Calculations on an iron dopant on a molybdenum site (next to 2 S and 4 Te) in TiMo3S2Te6 (space group Pm) (1 in 6) with SevenNet-0 (machine-learned potential) (remark: doubtful: it includes the strain energy of another functional's geometry) yield an energy of substitution of 1.28 eV.
Calculations on a gallium dopant on a boron site in LiBaBO3 (space group P21/c) (1 in 8) with DFT-HSE06 (remark: doubtful: a label or description may not fit the structure that was computed) yield a doped-site bond distance d_avg, averaged over the 3 nearest neighbours of 1.799 Å.
Calculations on a tungsten dopant on a molybdenum site in Nb2Mo2AlC3 (space group P63/mmc) (25% W) with DFT-r2SCAN yield a density of states within about 0.4 eV of the Fermi energy of 0.443 states/eV per atom.
With DFT-HSE06, we obtain for NiCu2Al2(010) (space group Cm) (5.3 Å film) (remark: doubtful: it includes the strain energy of another functional's geometry) a surface energy σ of 1.71 J m-2.
Calculations on a niobium dopant on a tantalum site in a sheet of Ta2CS2 (1 in 14) with N12 yield a work function Φ of 5.25 eV.
Calculations on ordered Mg0.25Hg0.125Zn0.625S (space group P3m1) with DFT-HSE06 yield a theoretical maximum gap around the Fermi energy of 2.170 eV and a theoretical ε(lowest unoccupied) − ε(highest occupied) of 2.170 eV.
With DFT-r2SCAN, we obtain for a lead dopant on a boron site in CuBO2 (space group I-42d) (1 in 10) a net spin magnetic moment per cell of 1 Bohr magnetons and a maximum site-projected spin moment of 0.289 Bohr magnetons.
With DFT-r2SCAN, we obtain for an aluminum dopant on a zinc site in ordered Mg0.2Cd0.4Zn0.4O (space group I-4m2) (1 in 10) an energy of substitution of -3.70 eV.
Calculations on Fe2Co2PtNi3 (space group Pmm2) with optPBE-vdW yield a density of states within about 0.4 eV of the Fermi energy of 0.891 states/eV per atom, an electron spin polarization in an energy window around E_F of -48.88 % and a maximum site-projected spin moment of 2.873 Bohr magnetons.
With HISS, we obtain for a (110) film of Pt4Pd5Zn4 (about 14 Å thick (on the ordered crystal's own axes), with Au for the outermost Pt) a density of states within about 0.2 eV of the Fermi energy of 0.294 states/eV per atom.
With DFT-r2SCAN, we obtain for a magnesium dopant on a titanium site in half-Heusler TiPtGe (space group F-43m) (1 in 8) an energy of substitution of 1.72 eV.
With DFT-PBEsol, we obtain for a cadmium dopant on a copper site in Ni3CuO (space group Pm-3m) (1 in 8) a density of states within about 0.4 eV of the Fermi energy of 1.030 states/eV per atom.
With DFT-PBEsol, we obtain for YTi2Ir2 (space group I4/mmm) a density of states within about 0.2 eV of the Fermi energy of 0.962 states/eV per atom, a polycrystalline shear modulus in the Voigt-Reuss-Hill approximation of 37.56 GPa, a modulus of elasticity (Hill average) of 104.4 GPa, a single-crystal elastic constant C11 of 190.2 GPa, a single-crystal elastic constant C12 of 140.9 GPa and a single-crystal elastic constant C13 of 133.1 GPa.
Experimentally, bulk Bi2Te2Se (R-3m) has a band gap of 0.3 eV. With HISS, we obtain for Bi2Te2Se(100) (space group P21/m) (12.3 Å film) a theoretical lowest direct bandgap of 1.039 eV.
With DFT-HSE06, we obtain for a neutral missing calcium atom (7-fold site) in Ca4Cu (space group P-1) (30-atom cell) a density of states within about 0.4 eV of the Fermi energy of 0.721 states/eV per atom.
With DFT-HSE06, we obtain for BeZn2Te3(11-20) (space group P3m1) (8.4 Å film) a theoretical bandgap of 2.81 eV.